DFT-PBEsol gives Sn3MgPbSe2Te3 (Amm2, No. 38) (+1% biaxial strain in the (001) plane) a mean biaxial stress (tension positive) of 1.293 GPa. r2SCAN+D3(BJ) predicts that Ga8Se5S3 (P3m1) (+1% biaxial strain in the (0001) plane) (remark: doubtful) has a mean biaxial stress (tension positive) of 0.865 GPa. DFT-r2SCAN gives Al5In2Sb6As (R3m, No. 160) (-4.5% biaxial strain in the (0001) plane, other dimensions held) a mean biaxial stress (tension positive) of -7.178 GPa. DFT-r2SCAN gives ZnHg2Cd3Te6 (P3m1, No. 156) (+2.4% biaxial strain in the (0001) plane, other dimensions held) a mean biaxial stress (tension positive) of 2.024 GPa. DFT-r2SCAN predicts that CSi4 (Imm2, No. 44) (+4.5% biaxial strain in the (001) plane) has a mean biaxial stress (tension positive) of 9.432 GPa. DFT-PBEsol predicts that ScO2 (C2/m) (-2.4% biaxial strain in the (001) plane) has a mean biaxial stress (tension positive) of -8.269 GPa. DFT-r2SCAN gives tetragonal scheelite lutetium niobate (+2.4% biaxial strain in the (001) plane) a mean biaxial stress (tension positive) of 7.906 GPa. DFT-HSE06 predicts that Y3Pd2In3 (P-62m) (-2.4% biaxial strain in the (0001) plane) has a mean biaxial stress (tension positive) of -3.527 GPa.